Crystal & System & Functional & Remark & E_surf [J m-2] & experimental value \\
\hline
bcc Fe & (001) face, 5.7 Å thick film & RPBE & doubtful: it includes the strain energy of another functional's geometry & 2.42 & Fe (Im-3m): mean surface energy 1.95 J/m² (in ultra high vacuum or helium) \\